SrYZn2Ga2 (space group P-3m1, trigonal) | r2SCAN meta-GGA | bulk modulus B0: 57 GPa
RuTaCN (space group Amm2, orthorhombic) | BEEF-vdW | V/N: 10.7 Å3/atom
Ti2InC (space group P63/mmc), +3.6% biaxial strain in the (10-10) plane, other dimensions held | HSE06 hybrid DFT | calculated energy band gap: 0.00 eV; vs experiment: unstrained Ti2InC (P63/mmc): band gap 0 eV (a metal, no gap)
ZrSn3Se8 (space group P2/m) | rVV10 | bulk modulus B0: 35 GPa
Sc4NiPt3Sb4 (space group P-43m, cubic) | HSE06 hybrid DFT | calculated energy band gap: 0.53 eV
AgGa3As2Se2 (space group P-4m2, tetragonal), (110) plane strained biaxially by +2.4% | r2SCAN meta-GGA | min. optical phonon freq. at Γ (imag. as negative): 31.03 1/cm
ordered Sc0.2In0.8N (space group I-4m2, tetragonal) | GGA-PBEsol (remark: without LO-TO splitting) | highest Γ-point phonon frequency: 610 1/cm
WTi2VC4 (space group R3m) | MACE-MPA-0 (machine-learned potential) | bulk modulus B0: 317 GPa
KRbLaYTe4 (space group P2/m, monoclinic) | GGA-PBEsol | V/N: 37.0 Å3/atom
MgGa2SiN4 (space group I-42m) | r2SCAN+D3(BJ) | static dielectric constant: 8.9
NbAgCo2Ni2 (space group Imm2, orthorhombic) | MACE-MPA-0 (machine-learned potential) | formation energy per atom: -0.05 eV per atom
ZrPd2In (space group P63/mmc, hexagonal) | optB86b-vdW | average DOS within approximately ±0.2 eV of the Fermi level: 0.654 states/eV per atom
InGa3P2Sb2 (space group R3m, rhombohedral), shear strain of +1.5% between the [11-20] and [1-100] directions | GGA-PBEsol | E(ε) − E(0): 0.617 meV atom⁻¹ | shearing stress: 0.516 GPa
PtNiSi2 (space group P4mm, tetragonal) | AM05 | average DOS within approximately ±0.2 eV of the Fermi level: 0.265 states/eV per atom | mean magnitude of the group velocity on the Fermi surface: 5.658 10⁵ m/s
SrSiF (space group R-3m, rhombohedral) | DFT-LDA | V/N: 19.0 Å3/atom
GePb4C4Sn (space group I-4, tetragonal) | mBEEF | V/N: 20.2 Å3/atom
Sr2Ca2Sb2S (space group I4/mmm), on the lattice of Sr2Ca2Bi2S | r2SCAN meta-GGA | min. optical phonon freq. at Γ (imag. as negative): 45.30 1/cm
ZrSnO4 (space group I41md, tetragonal) | GGA-PBEsol | min. optical phonon freq. at Γ (imag. as negative): 61.16 1/cm
LaAuO3 (space group R-3c) | r2SCAN+D3(BJ) | calculated energy band gap: 0.00 eV
Ba2AgCuTe2F2 (space group P-4m2, tetragonal), P = 4 GPa | GGA-PBEsol (remark: doubtful) | mean high-frequency relative permittivity: 7.047 | direction-averaged n(0): 2.655
NbMoGe2 (space group Imm2, orthorhombic) | PET-OMat-S (machine-learned potential) (remark: without LO-TO splitting) | highest Γ-point phonon frequency: 277 1/cm
hexagonal TiB2 | rSCAN | average DOS within approximately ±0.4 eV of the Fermi level: 0.135 states/eV per atom
MgRhCu2 (space group I4/mmm) | SG4 | V/N: 13.3 Å3/atom
Pb2ZrTiO6 (space group Cm, monoclinic), (010) plane strained biaxially by -3% | GGA-PBEsol | calculated Eg (direct): 2.301 eV
BeCd3S4 (space group P-43m, cubic), (001) plane strained biaxially by +0.5% | BLYP+D3(BJ) | V/N: 21.9 Å3/atom
AuCu5 (space group P-62m, hexagonal) | WC | average DOS within approximately ±0.2 eV of the Fermi level: 0.328 states/eV per atom
Hf2ZnCu (space group P4/mmm, tetragonal) | WC | formation energy per atom: -0.15 eV per atom
IrCu2Al4 (space group Cmmm, orthorhombic) | DFT-LDA | formation energy per atom: -0.47 eV per atom
TaRu3 (space group P63/mmc, hexagonal) | r2SCAN+SOC | V/N: 14.5 Å3/atom
K3LaBr6 (space group C2/m) | RS-DDH | calculated Eg (direct): 7.182 eV
Nb2CdC (space group P63/mmc, hexagonal) | r2SCAN meta-GGA | formation energy per atom: -0.43 eV per atom
LaY2HfO (space group P4/mmm, tetragonal) | PBEsol+SOC | average DOS within approximately ±0.2 eV of the Fermi level: 1.051 states/eV per atom